DFT results

1. ordered RuGe0.25Si0.75 in #146: PET-OMat-S (machine-learned potential) lowest q = 0 optical phonon frequency ν_opt (minus sign if imaginary) 135.3 cm⁻¹
2. ordered Hf0.5Zr0.5SiO4 in #82, uniaxial strain ∥ [001]: +2%, transverse dimensions constant: HSE06 calculated energy band gap 6.12 eV
3. ScGaO3 in R32, R32 order with 75% unlike pairs: PBE calculated energy band gap 3.86 eV
4. GaAlSbBi in #156, biaxially strained by -0.75% in the (0001) plane: PET-OMat-S (machine-learned potential) total energy per atom referenced to zero strain 1.043 meV/atom, average of the two in-plane principal stresses (tension taken as positive) -0.703 GPa
5. FeCo2Pd in #99: WC (remark: doubtful: it includes the strain energy of another functional's geometry) formation enthalpy 0.04 eV/atom
6. AlBNP in #187, under uniaxial strain of +2% in the [11-20] direction: PBEsol+D3(BJ) calculated direct gap E_g,dir 0.468 eV
7. α-diplatinum silicide: SevenNet-0 (machine-learned potential) (remark: doubtful; without LO-TO splitting) highest-frequency Γ mode without LO–TO splitting 293 cm⁻¹
8. β-quartz silica: HSE06@PBE calculated energy band gap 7.38 eV [experimental value: SiO2 (α-quartz, P3121): band gap 8.9 eV]